Simulation summary

Task: estimate the PBE+D3(BJ) result for ordered W0.25Mo0.75S2 (P-6m2) ((0001)-plane biaxial strain: -1%).
Answer: volume 17.0 Å³/atom

Task: estimate the r²SCAN+rVV10 result for Ge3C (C2/m) (-1% biaxial strain in the (010) plane).
Answer: density of states within about 0.2 eV of the Fermi level 0.047 states/eV per atom

Q: What does PBE0@PBE give for NaAuF4 (sodium tetrafluoroaurate) (I4/mcm) ((110) in-plane biaxial strain of +2%, no out-of-plane cell relaxation)?
A: The calculated smallest direct gap is 4.932 eV.

Q: What does Tersoff (force field) give for 24R-silicon carbide (shear strain of +1.5% between the [1-100] and [0001] directions)?
A: The energy relative to the unstrained cell is 1.357 meV/atom and the shear stress is 2.872 GPa.

Q: What does PBE+D3(BJ) give for ordered W0.5Mo0.5S2 (P-6m2) (+2% [11-20] uniaxial strain)?
A: The mean transverse strain is -0.357 %.

Task: estimate the PBEsol result for Pt2TaY (Amm2).
Answer: lattice constant a 4.321 Å, lattice constant b 3.365 Å, lattice constant c 10.31 Å, density 14.62 g/cm³ and mean distance to the nearest neighbour 2.751 Å

Task: estimate the PET-OMat-S (machine-learned potential) result for Sn2Ti4CN (P-3m1) (remark: without LO-TO splitting).
Answer: highest zone-center phonon frequency 613 cm-1

Q: What does revPBE give for AlPd (Pm-3m) (keeping the NiAl lattice)?
A: The density of states within about 0.2 eV of the Fermi level is 0.279 states/eV per atom and the mean Fermi velocity is 10.96 10⁵ m/s.